First-principles data

trigonal Al2CuPt3 (P3m1), +2.4% (0001) biaxial strain
functional: DFT-r2SCAN
strain normal to the (0001) plane: -1.885 %

rhombohedral SiBr3 (R-3), external pressure of 2 GPa
functional: HSE06+D3
theoretical band gap: 5.21 eV

monoclinic Ni2FeTe4 (C2/m)
functional: DFT-r2SCAN
density: 8.132 g/cm³
mean distance to the nearest neighbour: 2.562 Å
lattice constant a: 12.48 Å
lattice constant b: 3.897 Å
lattice constant c: 6.638 Å
β of the conventional cell: 120.1 °

tetragonal MgCN2 (I-4m2)
functional: AFQMC
cohesive energy: 5.285 eV/atom

tetragonal Ag5Ti (P4/mmm), keeping the ZrAg5 lattice
functional: DFT-HSE06
magnetic moment: 0.24 μB per atom

hexagonal Sn2Cu2Ni (P-6m2), +1.2% shear deformation between [1-100] and [0001]
functional: DFT-r2SCAN
density of states within about 0.2 eV of the Fermi level: 0.242 states/eV per atom
energy relative to the unstrained cell: 0.343 meV/atom
shear stress: 0.557 GPa

tetragonal Sc4Y (I4/mmm)
functional: MACE-MPA-0 (machine-learned potential)
lowest optical phonon at the zone centre (negative if imaginary): 85.32 cm⁻¹

orthorhombic CaSr2BaSe4 (Cmmm)
functional: DFT-PBEsol
static dielectric constant: 12.3